Hg₂SnSe₄ (space group I-42m) by r2SCAN+rVV10 → nearest neighbours (Sn–Se) 2.55 Å, nearest neighbours (Hg–Se) 2.67 Å